Simulation summary

ZrO2 (C2/c)
functional: r²SCAN
magnetization M: 0.00 μB/atom

MgZrAs2Se6 (P21/c)
functional: r²SCAN+rVV10
density: 5.08 g/cm^3
ΔE vs. competing phases: 34 meV/atom
E_coh per atom: 3.82 eV atom⁻¹

LuLiO2 (Pnma, #62)
functional: DD-RSH-CAM with spin-orbit coupling
calculated DD-RSH-CAM Eg(min. direct) − Eg(fundamental): 0.00 eV

NbNF2 (P2_1/c, #14)
functional: r²SCAN+rVV10
atomic volume: 13.8 Å³/atom

Cr2UO6 (P-31m)
functional: r²SCAN
K0: 221 GPa

Zn4O2NF (Cmcm)
functional: r²SCAN
heat of formation: -1.29 eV atom⁻¹

Mg3O5Te (P2_1, #4)
functional: r²SCAN+rVV10
ΔE vs. competing phases: 84 meV/atom
E_coh per atom: 4.83 eV atom⁻¹

Cu3Nb2Tc2O12 (Pn-3)
functional: r²SCAN+U
largest atomic magnetic moment: 1.56 μ_B
magnetic polarization J: 0.17 T
FM stabilisation energy against the most favourable competing order: -163.9 meV per magnetic atom

Os3TaZr3Si2 (P-62m, #189)
functional: r²SCAN
density: 11.75 g/cm^3
E_coh per atom: 7.24 eV atom⁻¹
D(EF): 0.622 per eV per atom

ScMnMgO4 (P4_3, #78)
functional: r²SCAN+U
heat of formation: -2.98 eV atom⁻¹

Ir3TiRb2O12 (R-3m, #166)
functional: r²SCAN
E(trial's own order) − E(lowest order found, collinear or not): 0.0 meV per magnetic atom
frozen-geometry noncollinear (NCL) energy gain: 0.0 meV per magnetic atom
stabilisation energy of non-collinear magnetic order with respect to the lowest-energy collinear order: 0.0 meV per magnetic atom
energy gain of noncoplanar order over the lowest coplanar or collinear state: 0.0 meV per magnetic atom
energy of the FM state above the lowest magnetic order (collinear or noncollinear): 10 meV per magnetic atom
μ₀M (noncollinearity allowed): 0.00 T

Os5Ta2ScB2 (P4/mbm, #127), plane: (0 0 1), along: 1 0 0
functional: r²SCAN
ideal strength τ_max for (001)[100] shear: 27.4 GPa
shear strain γ at the maximum of the stress–strain curve: 22 %

CoZn2CaTe4 (R-3m, #166)
functional: r²SCAN
atomic volume: 26.9 Å³/atom

Sc2CaSrO5 (P2_12_12_1, #19)
functional: r²SCAN
heat of formation: -3.48 eV atom⁻¹

ZrSc2PtO6 (C2/m, #12)
functional: r²SCAN
heat of formation: -3.05 eV atom⁻¹

TiCrF8 (P-1, #2)
functional: r²SCAN+U+rVV10
magnetic polarization J: 0.00 T
FM stabilisation energy against the most favourable competing order: -3 meV per magnetic atom

Y4InN5 (P3m1)
functional: r²SCAN
magnetization M: 0.01 μB/atom

GdTi4Fe5 (P4/m)
functional: r²SCAN
magnetization M: 0.26 μB/atom

Nb3S4 (Pmma, #51)
functional: r²SCAN
shear modulus G: 81 GPa
modulus of elasticity in tension: 197 GPa

Y2Eu2Se5 (C2/m, #12)
functional: r²SCAN
density: 5.46 g/cm^3
ΔE vs. competing phases: 13 meV/atom
E_coh per atom: 5.06 eV atom⁻¹
D(EF): 0.12 per eV per atom

GeTeS4 (P1)
functional: r²SCAN+rVV10
atomic volume: 26.2 Å³/atom

RhN3O6 (R-3, #148)
functional: HSE06
calculated Eg: 3.58 eV

silicon tetrabromide (Pbcn, #60)
functional: diffusion Monte Carlo on cohesion (with LDA's fixed nodes)
DMC atomization energy per atom: 3.01 eV atom⁻¹

Ni6FeO7 (P63/mmc)
functional: r²SCAN+U
density: 6.66 g/cm^3
ΔE vs. competing phases: 41 meV/atom